Formula; Symmetry; Case; Theory; Work function φ [eV]
SnP; I4mm; (100)-oriented surface, film 11.6 angstroms in thickness; PW91; 4.69